DFT results

DFT-r2SCAN run on Mn8Ga (I4/mmm) finished: lattice constant a = 7.441 Å, lattice constant c = 3.530 Å, density = 8.651 g/cm³, mean distance to the nearest neighbour = 2.355 Å
DFT-r2SCAN run on In5GaSb6 (P3m1), at 4 GPa finished: lattice constant a = 4.458 Å, lattice constant c = 22.12 Å, density = 5.995 g/cm³, mean distance to the nearest neighbour = 2.726 Å, shortest distance from Ga to its first shell of neighbours = 2.620 Å, longest distance from Ga to its first shell of neighbours = 2.682 Å
DFT-PBEsol run on intermetallic VCo4Ga3 (Cmcm) finished: lattice constant a = 5.636 Å, lattice constant b = 11.44 Å, lattice constant c = 5.696 Å, density = 8.967 g/cm³, mean distance to the nearest neighbour = 2.442 Å, shortest distance from V to its first shell of neighbours = 2.435 Å
r2SCAN+rVV10 run on Sn3PtSSe7 (Cm) finished: lattice constant a = 24.89 Å, lattice constant b = 3.776 Å, lattice constant c = 6.529 Å, density = 6.355 g/cm³, mean distance to the nearest neighbour = 2.602 Å, β of the conventional cell = 104.7 °
DFT-r2SCAN run on MgCd3Te4 (Pm-3m) finished: lattice constant a = 6.058 Å, density = 6.512 g/cm³, mean distance to the nearest neighbour = 3.029 Å
DFT-r2SCAN run on Cu2CdSnS3Se (Cm), Cm configuration, 67% heteroatomic pairs finished: lattice constant a = 7.985 Å, lattice constant b = 7.992 Å, lattice constant c = 6.789 Å, density = 5.031 g/cm³, mean distance to the nearest neighbour = 2.368 Å
rVV10 run on Mn2GeCl6 (C2/m), ferromagnetic alignment finished: lattice constant a = 15.83 Å, lattice constant b = 3.771 Å, lattice constant c = 7.308 Å, density = 3.046 g/cm³, mean distance to the nearest neighbour = 2.566 Å
DFT-r2SCAN run on ruthenium cobalt silicide (RuCo3Si8) (Cmmm) finished: lattice constant a = 7.573 Å, lattice constant b = 10.98 Å, lattice constant c = 3.778 Å, density = 5.312 g/cm³, mean distance to the nearest neighbour = 2.306 Å
DFT-r2SCAN run on In3Ga4P3Sb4 (R3m), at 4 GPa finished: lattice constant a = 4.168 Å, lattice constant c = 72.42 Å, density = 5.501 g/cm³, mean distance to the nearest neighbour = 2.510 Å, shortest distance from Ga to its first shell of neighbours = 2.329 Å, longest distance from Ga to its first shell of neighbours = 2.609 Å
DFT-r2SCAN run on TiSi2O6 (C2), +1.2% uniaxial deformation along [010] finished: lattice constant a = 9.310 Å, lattice constant b = 4.969 Å, lattice constant c = 5.641 Å, density = 2.546 g/cm³, mean distance to the nearest neighbour = 1.641 Å, shortest distance from O to its first shell of neighbours = 1.618 Å
DFT-r2SCAN run on intermetallic RuMo4Ni (P3m1), at 5 GPa finished: lattice constant a = 2.707 Å, lattice constant c = 13.62 Å, density = 10.44 g/cm³, mean distance to the nearest neighbour = 2.667 Å, shortest distance from Mo to its first shell of neighbours = 2.618 Å, longest distance from Mo to its first shell of neighbours = 2.919 Å
DFT-r2SCAN run on intermetallic TaMoRh2 (P4/mmm) finished: lattice constant a = 2.790 Å, lattice constant c = 23.27 Å, density = 13.28 g/cm³, mean distance to the nearest neighbour = 2.753 Å, shortest distance from Ta to its first shell of neighbours = 2.781 Å, longest distance from Ta to its first shell of neighbours = 2.806 Å
DFT-HSE06 run on Cd5SSeTe3 (R3m), (0001) in-plane biaxial strain of +1.5% finished: lattice constant a = 4.552 Å, lattice constant c = 54.39 Å, density = 5.390 g/cm³, mean distance to the nearest neighbour = 2.721 Å, shortest distance from Te to its first shell of neighbours = 2.813 Å, longest distance from Te to its first shell of neighbours = 2.838 Å
DFT-r2SCAN run on rubidium barium zinc sulfide (Rb2BaZn2S4) (P-1) finished: lattice constant a = 4.144 Å, lattice constant b = 8.520 Å, lattice constant c = 8.560 Å, density = 3.596 g/cm³, mean distance to the nearest neighbour = 2.645 Å
DFT-r2SCAN run on lanthanum nickel tin oxide (La2NiSnO6) (P4/mmm), at 1.5 GPa finished: lattice constant a = 3.965 Å, lattice constant c = 8.049 Å, density = 7.234 g/cm³, mean distance to the nearest neighbour = 2.119 Å, shortest distance from La to its first shell of neighbours = 2.638 Å, longest distance from La to its first shell of neighbours = 3.024 Å
DFT-PBEsol run on intermetallic Ba4ZnCd (P4/nmm) finished: lattice constant a = 4.126 Å, lattice constant c = 29.37 Å, density = 4.829 g/cm³, mean distance to the nearest neighbour = 3.486 Å
DFT-PBEsol run on intermetallic Mg2CoSn (P6_3/mmc) finished: lattice constant a = 4.382 Å, lattice constant c = 8.584 Å, density = 5.263 g/cm³, mean distance to the nearest neighbour = 2.663 Å
r2SCAN+D3(BJ) run on copper indium bromide (CuInBr4) (C2/m), (100) in-plane biaxial strain of +2.4% finished: lattice constant a = 12.46 Å, lattice constant b = 3.972 Å, lattice constant c = 6.796 Å, density = 5.002 g/cm³, mean distance to the nearest neighbour = 2.675 Å, shortest distance from Cu to its first shell of neighbours = 2.696 Å
DFT-HSE06 run on cubic perovskite NaNbO3, at 8 GPa finished: lattice constant a = 3.886 Å, density = 4.638 g/cm³, mean distance to the nearest neighbour = 2.104 Å, shortest distance from Na to its first shell of neighbours = 2.748 Å, longest distance from Na to its first shell of neighbours = 2.748 Å, change in volume = -3.512 %; vs measured: NaNbO3 (cubic perovskite, Pm-3m) at ambient pressure: a = 3.949 Å; NaNbO3 (lueshite, Pbcm) at ambient pressure: density 4.44 g/cm³
DFT-r2SCAN run on intermetallic Ta5WMn4 (P4/mmm), at 12 GPa finished: lattice constant a = 3.036 Å, lattice constant c = 15.28 Å, density = 15.42 g/cm³, mean distance to the nearest neighbour = 2.625 Å, shortest distance from Mn to its first shell of neighbours = 2.613 Å, longest distance from Mn to its first shell of neighbours = 2.620 Å
DFT-r2SCAN run on intermetallic Ta3Os (Pm-3n) finished: lattice constant a = 5.143 Å, density = 17.89 g/cm³, mean distance to the nearest neighbour = 2.648 Å, shortest distance from Ta to its first shell of neighbours = 2.572 Å, longest distance from Ta to its first shell of neighbours = 3.150 Å
DFT-PBEsol run on wurtzite BeO (P6_3mc) finished: lattice constant a = 2.696 Å, lattice constant c = 4.378 Å, density = 3.014 g/cm³, mean distance to the nearest neighbour = 1.646 Å; vs measured: a = 2.69 Å, density 3 g/cm³ (alpha, hexagonal)
DFT-HSE06 run on RbTaP2O8 (C2/m) finished: lattice constant a = 8.767 Å, lattice constant b = 5.220 Å, lattice constant c = 8.592 Å, density = 3.858 g/cm³, mean distance to the nearest neighbour = 1.682 Å, β of the conventional cell = 92.32 °
DFT-r2SCAN run on LaYSn2Sb2O12 (P31m), +1.5% biaxial strain in the (0001) plane finished: lattice constant a = 5.402 Å, lattice constant c = 10.00 Å, density = 5.919 g/cm³, mean distance to the nearest neighbour = 2.067 Å, shortest distance from La to its first shell of neighbours = 2.327 Å, longest distance from La to its first shell of neighbours = 2.327 Å